monoclinic C₁₀H₄Br₂N₄S₄ [P2₁/c], at 2 GPa / r2SCAN+D3(BJ) / maximum first-shell S–neighbour separation r_max: 1.725 Å / volume change: -10.57 %
SiBr4 [I-43m], at 0.5 GPa / DFT (LDA) / m_e*: 1.12 m_e
Hf2ZrGe2 [P4/mbm] / r2SCAN+SOC / formation enthalpy: -0.79 eV/atom
SrPt2Zn3 [C2/m] / PET-OMat-S (machine-learned potential) / atomic volume: 20.2 Å³/atom
tetragonal Li₈Sn [I4/mmm] / r2SCAN+rVV10 (remark: doubtful: it includes the strain energy of another functional's geometry) / formation enthalpy: -0.19 eV/atom
tetragonal Rb₂MoOCl₅ [I4mm] / hybrid DFT (HSE06) / theoretical electronic band gap: 2.66 eV
tetragonal V₄CrMn [P4/mmm] / PET-OMat-S (machine-learned potential) / formation enthalpy: -0.15 eV/atom
tetragonal Ba₂Cu₂ZnO₂S₂ [I4/mmm] / DFT (r2SCAN) / formation enthalpy: -1.64 eV/atom
monoclinic Li₃Y₃Pd₂PtSi₃ [Cm], Cm order / PET-OMAD-S (machine-learned potential) / atomic volume: 16.4 Å³/atom
tetragonal BaSrCa₂Bi₂O [I4mm] / SevenNet-l3i5 (machine-learned potential) / atomic volume: 30.8 Å³/atom
tetragonal Al₃NbMo₄ [P4/mmm], -1.5% biaxial strain in the (100) plane / DFT-PBEsol / theoretical electronic band gap: 0.00 eV
trigonal Zn₅HgSe₃Te₃ [P3m1] / Stillinger-Weber (force field) / wavenumber of the lowest-lying optical phonon at the Brillouin zone centre (negative if imaginary): 27.62 cm⁻¹
tetragonal U₂Pt₂Sn [P4/mbm] / DFT-PBEsol / atomic volume: 21.2 Å³/atom
rhombohedral SrRuCuZn [R3m] / DFT-PBEsol / wavenumber of the lowest-lying optical phonon at the Brillouin zone centre (negative if imaginary): 61.51 cm⁻¹
rhombohedral ZnAlNSe [R3m] / r2SCAN+SOC / formation enthalpy: -0.71 eV/atom
monoclinic CdN₆ [P2₁/c] / rev-vdW-DF2 / theoretical E_g^dir: 2.892 eV